Simulation summary

AuZnAl (space group Fddd)
functional: r2SCAN
r2SCAN work of adhesion to Zn(0001): 1.13 J m-2

CuZrSiAs (space group P4/nmm)
functional: r2SCAN
r2SCAN work of adhesion to Zn(0001): 1.53 J m-2

CuZrGe<sub>2</sub> (space group P4/nmm)
functional: r2SCAN
r2SCAN work of adhesion to Zn(0001): 1.45 J m-2
ratio of work of adhesion to work of cohesion for the interface with Zn(0001) (DFT-r2SCAN): 1.868

CuZrGeSi (space group P4/nmm)
functional: r2SCAN
r2SCAN work of adhesion to Zn(0001): 1.67 J m-2
ratio of work of adhesion to work of cohesion for the interface with Zn(0001) (DFT-r2SCAN): 2.148

Mn3FeCo4 (space group P4/mmm), partner: Zn(0001), face: (1 0 3)
functional: r2SCAN
r2SCAN work of adhesion to Zn(0001): 2.78 J m-2

NiMoP<sub>2</sub> (space group P6<sub>3</sub>/mmc)
functional: r2SCAN
r2SCAN work of adhesion to Zn(0001): 1.27 J m-2
ratio of work of adhesion to work of cohesion for the interface with Zn(0001) (DFT-r2SCAN): 1.629

TiNb3C4 (space group Pm-3m)
functional: r2SCAN
r2SCAN work of adhesion to Zn(0001): 1.02 J m-2
ratio of work of adhesion to work of cohesion for the interface with Zn(0001) (DFT-r2SCAN): 1.311

Al<sub>3</sub>Mn (space group Pnma), partner: Zn(0001)
functional: r2SCAN
r2SCAN work of adhesion to Zn(0001): 1.12 J m-2
ratio of work of adhesion to work of cohesion for the interface with Zn(0001) (DFT-r2SCAN): 1.437
r²SCAN-calculated excess energy per unit area of the interface with Zn(0001): 0.33 J m-2